{"compound": "RbLi5O6", "space_group": "No. 44", "method": "r2SCAN", "remark": "doubtful: the cell and its end members may not have kept one structure", "energy of mixing from RbO and LiO in the Immm structure [meV/atom]": 109.5}